DFT results

compound; space group; system; theory; ΔHf [eV atom⁻¹]
rhombohedral La₃YTe₆; R3̄c; -; r²SCAN+rVV10; -1.77
trigonal K₃As₇; P3̄; -; PBE; -0.36
triclinic Cs₇Fe₃O₈; P1; -; r²SCAN+rVV10; -1.61
tetragonal Rb₂TiVF₁₁; I4mm; spin polarisation off; r2SCAN; -3.28